First-principles data

According to r²SCAN, TiAg$_{3}$S$_{4}$ (P$\bar{4}$3m) (on the lattice of TiAg3Se4) has a density of electronic states g(E) within roughly 0.2 eV on either side of the Fermi level of 0.609 states/eV per atom.
According to r²SCAN, Ta2Si (I4/mcm) (+2.4% uniaxial strain along [100]) has a density of electronic states g(E) within roughly 0.2 eV on either side of the Fermi level of 0.495 states/eV per atom, a strain-induced change in total energy of 7.100 meV per atom and a uniaxial normal stress (compression negative) of 5.940 GPa.
At the PBEsol level, K$_{2}$BeGeCl$_{6}$ (R3) shows an E$_{form}$ of -1.5 eV/atom.
At the PBEsol level, ZrPd2O6 (P-31m) (+1% uniaxial strain along [1-100], other dimensions held) shows a computed direct gap E$_{g}$,dir of 1.141 eV.
According to MACE-MPA-0+D3(BJ) (machine-learned potential), CsLiSnBr$_{5}$Cl (P1) has a bulk modulus of 10 GPa.
At the PET-MAD-S 1.6 (machine-learned potential) level, KMgSbCl$_{6}$ (P312) shows a G$_{VRH}$ of 6.57 GPa, a Hill-averaged Young's modulus of 17.47 GPa, an elastic stiffness constant C$_{11}$ of 36.34 GPa, an elastic stiffness constant C$_{12}$ of 22.62 GPa, an elastic stiffness constant C$_{13}$ of 11.67 GPa and an elastic stiffness constant C$_{33}$ of 14.94 GPa.
According to SevenNet-l3i5 (machine-learned potential), RbCsPb$_{2}$As$_{2}$ (C2/m) has a mean atomic volume of 38 Å^3/atom.
According to PBEsol, Ca10CuAg (I4/mmm) has a bulk modulus of 22 GPa.
At the PBEsol level, Hf2GeN4 (I-42d) (-2.4% uniaxial strain along [001]) shows a mean atomic volume of 12 Å^3/atom.
At the rVV10 level, CuPt-ordered InAlP$_{2}$ (at 6 GPa) shows a computed bandgap of 1.3 eV. Experimentally, Al0.5In0.5P (alloy, F-43m) has a smallest direct gap of 2.61 eV (film, 6e+17 carriers per cm³, p-type cladding layer in laser structure, photoreflectance).
At the r²SCAN level, ScZrRuFe (F-43m) (-1.5% biaxial strain in the (001) plane) shows a ρ of 7.735 g/cc, an avg. NN distance r$_{NN}$ of 2.734 angstrom, a distance from scandium to the closest atom in its first coordination shell of 2.734 angstrom, a longest Sc bond length in the first coordination shell of 2.734 angstrom and a lattice strain perpendicular to the (001) planes of 0.893 %.
According to GFN1-xTB (tight binding), CoSi (Pnma) (remark: doubtful: it relaxed to a cell whose proportions differ from the given one's by over 8%) has a min. optical phonon freq. at Γ (imag. as negative) of 118.8 cm-1.